According to r2SCAN+DMFT at 600 K with a fixed double counting, paramagnetic, with an assumed rate for phonons, Hf1 Mn6 Sn6 (P6/mmm, no. 191) has a DMFT resistivity in the paramagnetic state at 600 K of 213 μΩ cm.
According to r2SCAN+DMFT at 600 K with no U on the anions and a fixed double counting, paramagnetic, with an assumed rate for phonons, antiperovskite Mn3CuN (Pm-3m) (double counting: fixed, bands: r2scan, kelvin: 600) has a DMFT resistivity in the paramagnetic state at 600 K of 215 μΩ cm and a DMFT thermopower in the paramagnetic state at 600 K of -1 μV K⁻¹.
According to r2SCAN+DMFT at 600 K with J = 0.6 eV and a fixed double counting, paramagnetic, with an assumed rate for phonons, Co7 Fe9 (Pm$\bar{3}$m, no. 221) (j: 0.6, double counting: fixed, bands: r2scan, kelvin: 600) has a DMFT resistivity in the paramagnetic state at 600 K of 47 μΩ cm and a DMFT thermopower in the paramagnetic state at 600 K of -2.8 μV K⁻¹.
At the r2SCAN+DMFT at 600 K with J = 1.3 eV and a fixed double counting, paramagnetic, with an assumed rate for phonons level, Fe3 Ga1 Ge2 (P6/mmm, no. 191) (j: 1.3, double counting: fixed, bands: r2scan, kelvin: 600) shows a DMFT resistivity in the paramagnetic state at 600 K of 167 μΩ cm and a DMFT thermopower in the paramagnetic state at 600 K of -7 μV K⁻¹.